Hf<sub>2</sub>S<sub>3</sub>Se<sub>3</sub>W (P3m1) / optB88-vdW / calculated band-gap energy 0.00 eV
AsPSr<sub>3</sub> (P3m1) / DD-PBE0 / calculated band-gap energy 1.25 eV